Calculations on an Ag_{Sn} center in rutile SnO2 (space group P42/mnm) (charge state 0, total spin 1/2, point group close to C2h) with DD-PBE0 on HSE06 geometries yield a total net spin on silver atoms of 0.34 electrons, a total net spin on oxygen atoms of 0.66 electrons and a total net spin on tin atoms of 0.00 electrons.
With DD-PBE0 on HSE06 geometries, we obtain for the (Li_{Zn} + Ag_{Zn}) complex in ZnO (charge state 0, S = 1, approximately Cs symmetry) a total net spin on silver atoms of 0.59 electrons, a total net spin on lithium atoms of 0.00 electrons, a total net spin on oxygen atoms of 1.37 electrons and a total net spin on zinc atoms of 0.04 electrons.
With DD-PBE0 on HSE06 geometries, we obtain for Ag on C's site in C (space group Fd-3m) (charge -2, spin 1/2, about Cs symmetry) a total net spin on silver atoms of 0.23 electrons and a total net spin on carbon atoms of 0.77 electrons.